Calculated properties

N12 predicts that CaAl2Sb2 (R-3m) has a mean density of states in a window of roughly ±0.2 eV centred on EF of 0.077 states/eV per atom.
DFT (PBEsol) predicts that CoCr2Se4 (C2/m) has a mean density of states in a window of roughly ±0.2 eV centred on EF of 0.495 states/eV per atom, a degree of spin polarisation around EF of 32.74 % and a max. atomic spin moment ms of 2.818 μ_B.
hybrid DFT (HSE06) predicts that Ag2Pd2SbAs (P4mm) (on the lattice of Rh2Pd2SbAs) has a mean density of states in a window of roughly ±0.2 eV centred on EF of 0.367 states/eV per atom.
TM gives TaCo4Au (F-43m) a mean density of states in a window of roughly ±0.2 eV centred on EF of 1.295 states/eV per atom, a degree of spin polarisation around EF of -54.48 % and a max. atomic spin moment ms of 1.244 μ_B.
DFT (r2SCAN) predicts that Sc3CP (Cmcm) has a mean density of states in a window of roughly ±0.2 eV centred on EF of 0.748 states/eV per atom, a G_VRH of 75.02 GPa, an E_VRH of 184.3 GPa, a Hill-averaged Poisson ratio of 0.228, a vL (polycrystal) of 7.746 km/s and a transverse elastic wave velocity in the polycrystal of 4.596 km/s.
revTPSS gives Sc5Al (P-62m) a mean density of states in a window of roughly ±0.2 eV centred on EF of 1.675 states/eV per atom.
rev-vdW-DF2 predicts that zirconium ditelluride (ZrTe2) (R-3m) has a mean density of states in a window of roughly ±0.2 eV centred on EF of 0.332 states/eV per atom.
DFT (r2SCAN) predicts that Zr5Ru4In (P4/mmm) (+2.4% uniaxial strain along [100]) (remark: doubtful) has a mean density of states in a window of roughly ±0.2 eV centred on EF of 0.336 states/eV per atom.
r2SCAN-L gives PuAsTe (P4/nmm) a mean density of states in a window of roughly ±0.2 eV centred on EF of 0.822 states/eV per atom, a degree of spin polarisation around EF of 75.99 % and a max. atomic spin moment ms of 4.815 μ_B.
DFT (PBEsol) gives Ni3Pd3InSn (Pm) (+1% biaxial strain in the (010) plane) a mean density of states in a window of roughly ±0.2 eV centred on EF of 0.763 states/eV per atom, a strain energy per atom of 2.320 meV per atom and an average in-plane normal stress (+ tensile, − compressive) of 2.689 GPa.
hybrid DFT (HSE06) predicts that epsilon-nickel nitride (+2% biaxial strain in the (10-10) plane) has a mean density of states in a window of roughly ±0.2 eV centred on EF of 0.350 states/eV per atom, a strain energy per atom of 7.254 meV per atom and an average in-plane normal stress (+ tensile, − compressive) of 5.929 GPa.
TM gives Mg2Ge3 (C2/m) a mean density of states in a window of roughly ±0.2 eV centred on EF of 0.442 states/eV per atom.
rMGGAC predicts that Fe6CGe2 (P-62m) has a mean density of states in a window of roughly ±0.2 eV centred on EF of 0.374 states/eV per atom, a degree of spin polarisation around EF of -31.21 % and a max. atomic spin moment ms of 2.501 μ_B.
DFT-LDA gives Co3Pb (Cmcm) a mean density of states in a window of roughly ±0.2 eV centred on EF of 1.028 states/eV per atom, a degree of spin polarisation around EF of -40.00 % and a max. atomic spin moment ms of 1.624 μ_B.
TM predicts that Ti4FePd3 (P4/mmm) has a mean density of states in a window of roughly ±0.2 eV centred on EF of 1.008 states/eV per atom.
DFT (r2SCAN) gives CrB (Cmcm) (+4.5% shear strain between [001] and [100]) a mean density of states in a window of roughly ±0.2 eV centred on EF of 0.604 states/eV per atom, a mean carrier speed at the Fermi energy of 3.613 10⁵ m/s, a strain energy per atom of 15.50 meV per atom and a shear component of the stress tensor of 13.44 GPa.
rev-vdW-DF2 predicts that copper peroxide (CuO2) (R-3m) has a mean density of states in a window of roughly ±0.2 eV centred on EF of 0.928 states/eV per atom, a mean carrier speed at the Fermi energy of 2.196 10⁵ m/s and an energy relative to the Cmcm phase of 8.09 meV per atom.
DFT (PBEsol) predicts that TlIrS2 (P63/mmc) has a mean density of states in a window of roughly ±0.2 eV centred on EF of 0.228 states/eV per atom, a G_VRH of 24.99 GPa, an E_VRH of 67.46 GPa, an elastic tensor component C11 of 148.6 GPa, an elastic tensor component C12 of 69.42 GPa and an elastic tensor component C13 of 59.41 GPa.
DFT (PBEsol) gives BaMgAgGa (R3m) a mean density of states in a window of roughly ±0.2 eV centred on EF of 0.637 states/eV per atom and a mean carrier speed at the Fermi energy of 3.492 10⁵ m/s.
r2SCAN+rVV10 predicts that Mg3Ni2In2 (R-3m) has a mean density of states in a window of roughly ±0.2 eV centred on EF of 0.314 states/eV per atom.
OFR2 gives CoPt2Cu2 (P-3m1) (+2.4% uniaxial strain along [0001], other dimensions held) a mean density of states in a window of roughly ±0.2 eV centred on EF of 0.767 states/eV per atom, a degree of spin polarisation around EF of -52.64 % and a max. atomic spin moment ms of 1.934 μ_B.
AM05 predicts that WMoPd4 (P4/mmm) has a mean density of states in a window of roughly ±0.2 eV centred on EF of 0.761 states/eV per atom.
DFT (PBEsol) gives In2B3N3P2 (I-4m2) a mean density of states in a window of roughly ±0.2 eV centred on EF of 0.311 states/eV per atom.
LAK predicts that Mg4IrCu3 (P4/mmm) has a mean density of states in a window of roughly ±0.2 eV centred on EF of 0.380 states/eV per atom.